## InGaZnO4 (amorphous, low density, 5.53 g/cm³), O atom (bonded to 1 In and 2 Ga; 2.76 Å from the defect) (the lower in shift of 2 such) at an O vacancy holding one H (charge +1; as H on metal; the missing O was bonded to 2 In, 1 Ga and 1 Zn; nearest metals Ga at 1.7 Å, Zn at 2.0 Å, In at 2.6 Å, In at 2.9 Å and Ga at 3.2 Å)
r²SCAN results
remark: not checked against measurements; a learned potential made the glass; without the cell's charged background, about 0.2 eV higher per unit of positive charge; with the core hole its sign may differ
O 1s BE shift (initial state only) vs. mean O BE of the defect-free film: 0.76 eV
initial-state contribution to the O 1s binding energy shift, referenced to the same atom with no defect present: -0.09 eV

## gas-phase dissociative electron attachment e⁻ + MeCH=NH → CH2CHNH + H⁻, parent molecule: ethanimine
B2GP-PLYP-D3(BJ)//ωB97X-D3(BJ) results
remark: not checked against measurements
thermodynamic energy threshold E_thr at 0 K: 3.36 eV

## breaking of the Ge-O bond in a cluster model of GeO2, GeCl3-OGeH3, by HF with H3O⁺ participation in the aqueous phase, 1 M pre-complexed etchant, +3 explicit H2O, associative route
LC-ωPBE-D3(BJ)/SMD//B3LYP-D4 results
remark: this method missed its lab check; the change with temperature is unreliable
log10 of the reaction rate per bond in 1/s from the Eyring equation at 80 °C with the preassociated etchant complex at 1 M: 3.2

## reaction Ir(cod)* → Ir* + cod* on Ir(211), cod: 1,5-cyclooctadiene
RPBE//rev-vdW-DF2 results
remark: only an estimate, as no saddle converged
activation energy (E_a) relative to the adsorbed reactant state: 1.30 eV

## aqueous-phase acidic hydrolysis of the silicon–nitrogen bond by H3O⁺ in silicon nitride modeled as the Si(NH2)2(OH)-NHSiH3 cluster, no further explicit waters, etchant at 1 mol/L, associative path
ωB97M-V/SMD//B3LYP-D4 results
remark: this method missed its lab check; with so few waters the separated reactants lie too high, so the etchant seems too reactive
complexation free energy at 25 °C (reactant complex minus separated reactants): -85.4 kJ/mol
Gibbs energy of activation for TS1 measured from the separated reactants (Si-O formation and H transfer, 25 °C): -14.4 kJ/mol
ΔG of the first intermediate (adduct) vs. separated reactants at 25 °C: -135.0 kJ/mol
Gibbs energy ΔG of transition state 2 (transfer of hydrogen) relative to the infinitely separated reactants at 25 °C: -11.0 kJ/mol
second-intermediate free energy referenced to the free reactants (adduct, 25 °C): -114.2 kJ/mol
ΔG(separated reactants → Si-N cleavage TS3) at 25 °C: -93.9 kJ/mol

## amorphous SiO2 with 4.1 OH per nm², HfCl4 adsorbed on a full inhibitor layer of 1,3-dimethylimidazol-2-ylidene (bound by IMe + H* → C5H9N2*; 0.7 per nm²), 1.45 nm² cell
transition-state theory on HSE06-D3(BJ)//r²SCAN+rVV10 results
remark: not checked against measurements; one patch of a glass that a learned potential made; the slab has a lower form; with estimated vibrations
activation energy for molecular desorption from the Arrhenius equation at 250 °C: 2.41 eV
log10 of the molecular desorption rate constant in s⁻¹ at 150 °C: -10.8
log10 of the molecular desorption rate constant in s⁻¹ at 250 °C: -5.3
log10 of the molecular desorption rate constant in s⁻¹ at 350 °C: -1.5

## gaseous Mo(C2H4)(CO)4, name: tetracarbonyl(ethylene)molybdenum
binary-encounter-Bethe (BEB) theory on Hartree-Fock orbitals with an ωB97M-V threshold results
remark: not checked against measurements; Hartree-Fock's electronic state may differ from DFT's
maximum total electron-impact ionization cross section: 20.5 Å²
electron kinetic energy at the ionisation cross-section peak (E_peak): 85 eV

## H-terminated Si(100)-(2×1) (one H per dimer atom), etch step (*O)(*Si)(*SiH)SiH + HCl(g) → (*Si)(*SiH)SiHCl + *OH (HCl breaking the Si-O back bond; O inserted in one of its back bonds), cell area 1.18 nm²
transition-state theory on r²SCAN+rVV10 results
remark: this method missed its lab check on barriers
log10 of the elementary-step rate per free surface site in s⁻¹ from the gas at p = 1 Torr and T = 25 °C: -11.1
log10 of the elementary-step rate per free surface site in s⁻¹ from the gas at p = 1 Torr and T = 250 °C: -5.3
log10 of the elementary-step rate per free surface site in s⁻¹ from the gas at p = 1 Torr and T = 600 °C: -2.1
log₁₀ of the surface reaction rate constant k (s⁻¹) from the adsorbed state at 25 °C: -6.1
log₁₀ of the surface reaction rate constant k (s⁻¹) from the adsorbed state at 250 °C: 1.6
log₁₀ of the surface reaction rate constant k (s⁻¹) from the adsorbed state at 600 °C: 5.6

## glassy In2O3, In atom (with a share of the trapped electrons; neighbours O at 2.08, 2.09, 2.27 and 2.31 Å; nearest metal In at 2.83 Å; 2.79 Å from the defect) at interstitial H (charge -1; as a hydroxyl; nearest metals In at 2.6 Å, In at 2.7 Å, In at 2.8 Å, In at 2.8 Å and In at 3.1 Å)
r²SCAN ΔSCF results
remark: not checked against measurements; a learned potential made the glass; it may ionize in a larger cell; metals trap two of the electrons, and in HSE06 such forms are almost never as stable as charge +1; includes a lasting rearrangement of the glass; without the cell's charged background, about 0.2 eV higher per unit of positive charge
In 3d XPS binding energy shift vs. the mean over In atoms in the defect-free film: -0.26 eV

## a-SiOₓ (x = 1.5, Si44O66 model), reaction Si-Si + HF → Si-F + H-Si of one molecule with one Si-Si bond, at one 2.37 Å bond picked for a low product, with the attacked Si bonded to 3 O and 1 Si, and the leaving Si to 2 O and 2 Si at angles of 99°, 109° and 117° to the bond
r²SCAN+rVV10 results
remark: this method missed its lab check on reaction energies; the glass is a bond-switching model
G(products) − G(reactants) at 25 °C with each gas at 1 bar: -1.48 eV
G(products) − G(reactants) at 400 °C with each gas at 1 bar: -0.88 eV
G(products) − G(reactants) at 900 °C with each gas at 1 bar: -0.11 eV

## (11-23) twin boundary in corundum Al2O3
HSE06 results
remark: from thin grains and few k-points, so it can be tenths of an eV off; the two grains' band edges are offset, which narrows the gap
computed band gap E_g: 7.03 eV
highest occupied level relative to the bulk valence band maximum: 0.73 eV
lowest empty level relative to the bottom of the bulk conduction band: -0.19 eV

## copper–ruthenium neutral-atom pair in isolation, putative electronic ground state
scalar-relativistic r²SCAN results
energy of the next electron configuration found above the lowest at 1.2 Å separation: 0.70 eV
energy of the next electron configuration found above the lowest at 1.3 Å separation: 0.78 eV
energy of the next electron configuration found above the lowest at 1.4 Å separation: 0.34 eV
energy of the next electron configuration found above the lowest at 1.5 Å separation: 0.09 eV
energy of the next electron configuration found above the lowest at 1.6 Å separation: 0.02 eV
energy of the next electron configuration found above the lowest at 1.8 Å separation: 0.05 eV

## AlPt (space group P213), substrate-free layer, 1.03 nm thick, parallel to the (110) plane, 18-atomic-layer slab with two Al-terminated surfaces, each cleaved 0.65 Å above the underlying mixed Al–Pt layer
r²SCAN results
density of states at the Fermi level: 0.286 states/(eV atom)

## atomic C on O-precovered Rh(211) (19.7 O/nm²), supercell area of 1.07 nm²
optB88-vdW//rev-vdW-DF2 results
remark: the same calculation in rev-vdW-DF2 missed its lab check on clean surfaces; the surface itself rearranges; the layer rearranges into a higher form than its reference, and a lower one may exist; an adsorbed state may be short-lived; may include a further rebuilding of the surface
formation energy w.r.t. CH4(g) + H2(g): 2.63 eV
change in adsorption energy relative to the clean surface (positive = weaker binding): 1.56 eV

## wurtzite GaN co-doped with Zn (8.33% of cation sites) and Si (8.33% of cation sites), (0001) layer biaxially strained by -2%, one Ga40Zn4Si4N48 quasirandom cell, no configurational averaging
r²SCAN+rVV10 results
mean Born effective charge of N, ⊥ c: -2.60 e
mean BEC of N along c: -2.76 e

## Ta on Cu's site in amorphous Cu50Ta50, mean over sites
r²SCAN results
remark: not checked against measurements; a learned potential made the glass; only 2 sites gave a value
substitution energy relative to bulk Ta and bulk Cu: 0.67 eV

## an extra H atom in amorphous MoN, in one cell, at the highest saddle of the easiest endless path, with nearby atoms N 1.63, Mo 1.76, Mo 1.95, Mo 2.18 Å away
r²SCAN results
remark: a learned potential made the glass
Bader atomic charge q(H): -0.23 e
estimated hydrogen partial volume v_H: 1.7 Å3
greatest distance moved by a host atom (one of the nitrogen atoms): 0.16 Å

## clean Cu(111) slab, etch step CH3F(g) → CH3 (on 3 Cu) + F (on 3 Cu) (CH3F breaking its C-F bond), 0.88 nm² supercell
RPBE//r²SCAN+rVV10 results
remark: not checked against measurements
activation energy E_a, referenced to the adsorbed state: 1.47 eV
transition-state energy vs. reactants at infinite separation: 1.68 eV
reverse activation energy: 1.33 eV
E_a,overall (largest rise from any state to a later one): 1.68 eV

## amorphous gallium-zinc oxide (1:2 Ga:Zn), O atom (bonded to 2 Ga and 2 Zn at 1.92 to 2.24 Å), quenched, defect-free, sample ID 1
r²SCAN with semicore states results
remark: such values missed their lab check; a learned potential made the glass
NQCC C_Q for ¹⁷O: -3.19 MHz

## Ru(0001) (clean surface), tricarbonyl(trimethylenemethane)ruthenium adsorbed on a full inhibitor layer of butanal (bound by butanal → C4H7O* + ½ H2; 3.8 per nm²), surface cell area 1.57 nm²
rev-vdW-DF2//r²SCAN+rVV10 results
remark: not checked against measurements
molecular ΔE_ads (negative for binding): -0.52 eV

## Mo(PhEt)2 adsorbed on Mo(110) precovered with 4.6 O per nm², 1.75 nm² cell, PhEt: ethylbenzene
optB88-vdW//rev-vdW-DF2 results
remark: the same calculation in rev-vdW-DF2 missed its lab check on clean surfaces
adsorption energy ΔE_ads (exothermic negative): -1.84 eV
change in adsorption energy relative to the clean surface (positive = weaker binding): 0.27 eV

## L12 GaPt3, cell and coordinates from the r²SCAN meta-GGA
r²SCAN + Boltzmann transport with a constant mean free path results
remark: this method missed its lab check; the lattice has imaginary phonons at 295 K in one or more functionals
apparent carrier concentration from the magnitude of the mean Hall coefficient at 295 K: 2.79 ×10²² cm⁻³
Hall mobility per nm of mean free path at 295 K: 2.00 cm²/(V s)

## beta-N4Si3, Ti_{i}
HSE06 results
remark: a lower state may be missing; less sure for a partly filled d or f shell; the host's gap may be too narrow; this method missed its lab check
E(2+/+) - E_VBM: 2.79 eV
E_CBM - E(2+/+): 2.98 eV
E(+/0) - E_VBM: 5.02 eV
E_CBM - E(+/0): 0.74 eV
E(0/-) - E_VBM: 5.42 eV
E_CBM - E(0/-): 0.34 eV

## proton-assisted ligand exchange of aqueous [Hf(OH)4(H2O)2] with Cl⁻ ([Hf(OH)4(H2O)2] + Cl⁻ + H⁺ ⇌ [HfCl(OH)3(H2O)2] + H2O)
LC-ωPBE-D3(BJ)/SMD//B3LYP-D4 with no outer waters and a literature proton hydration energy results
remark: not checked against measurements, and ωB97M-V/SMD's mean absolute error on binding constants is 8.1 log units
decadic logarithm of K_eq at 25 °C: 12.7

## fragmentation of adsorbed CCHCHCHC into CHCHC and CHC adspecies on Si-terminated TaSi2(10-12)
harmonic transition-state theory on r²SCAN+rVV10//rev-vdW-DF2 results
remark: the same calculation in rev-vdW-DF2 missed its lab check on barriers; the surface itself rearranges
decadic logarithm of the forward rate coefficient in s⁻¹ at 200 °C: 4.5
decadic logarithm of the forward rate coefficient in s⁻¹ at 300 °C: 6.0
decadic logarithm of the forward rate coefficient in s⁻¹ at 400 °C: 7.0
log₁₀(k_−1/s⁻¹), reverse step, per site with θ = 1 for each reacting adsorbate, T = 300 °C: -0.7

## Si–N bond cleavage by H2O, aided by H2PO4⁻(aq), in the Si(NH2)2(OH)-NHSiH3 cluster model of silicon nitride, extra explicit waters: 3, etchant: 1 M, mechanism: associative
LC-ωPBE-D3(BJ)/SMD//B3LYP-D4 results
remark: this method missed its lab check; probably overstates the barrier, as another protonated group would leave first; ωB97M-V's Si-N barriers are far below those from measured etch rates
Gibbs energy of activation at 25 °C taken as the largest increase from the reactants or any preceding minimum: 51.7 kJ/mol
per-bond log10 TST rate (rate in s⁻¹) for 1 M etchant at T = 25 °C: 3.7

## aqueous oxidation of the Si-H bond of Si(SiH3)3-H (a cluster model of silicon) by H2O2 with F⁻, 3 further explicit waters, etchant at 1 mol/L, its parts already together, a second alternative to the lowest path found, one-step oxidation
ωB97M-V/C-PCM//B3LYP-D4 results
remark: this method missed its lab check
Gibbs energy of activation at 25 °C taken as the largest increase from the reactants or any preceding minimum: 138.8 kJ/mol

## beryllium–phosphorus neutral-atom pair in isolation, putative electronic ground state
scalar-relativistic r²SCAN results
HOMO energy at 1.3 Å: -5.94 eV
HOMO energy at 1.4 Å: -5.88 eV
HOMO energy at 1.5 Å: -5.60 eV
HOMO energy at 1.6 Å: -5.38 eV
HOMO energy at 1.8 Å: -5.06 eV

## hexagonal GaN, N_{i}, charge -1, atom: N with 1 N at 1.45 Å and 2 Ga at 1.82 Å, bonded to the defect's own N
r²SCAN results
N Bader charge q (ground state): -1.12 e
change in N Bader charge relative to the perfect crystal: 0.49 e

## HfO2 (amorphous, 6.7 surface OH per nm²), C atom (in C3H7Cl2Si; bonded to 3 H and C) of reacted Si(nPr)Cl3 (split into C3H7Cl2Si (on O) and Cl (on Hf)), 0.84 nm⁻² coverage
PBEsol ΔSCF on r²SCAN+rVV10 geometries results
remark: its lab check passed, but had no case like this; one small patch, and a learned potential made the glass; other products may be lower
C 1s core-electron binding energy (CEBE) from the adsorbate-free substrate's vacuum level on a scale anchored to one measured line: 289.47 eV

## CTi (space group Fm-3m), brittle cleavage parallel to the (110) crystallographic plane, stepped cut, 4.33 × 6.12 Å cell
r²SCAN results
remark: not checked against measurements
relaxed work of separation W_sep for the lowest-energy structure found with r2SCAN (both surfaces combined): 5.67 J m-2

## GaSb (space group F-43m), interstitial Na at the intrinsic stacking fault on (111), charge +1
r²SCAN results
remark: not checked against measurements
minimum segregation energy over sites in the planar fault, for the side of the polar fault on which the defect has the lower energy, negative if bound to the fault: -0.241 eV